crystal, space group, functional, remark, mixing enthalpy with respect to R-3m CaHfN2 and R-3m CaSnN2 [meV atom⁻¹]
Ca3HfSn2N6, C2/m, DFT (LDA), doubtful: it includes the strain energy of another functional's geometry, 59.63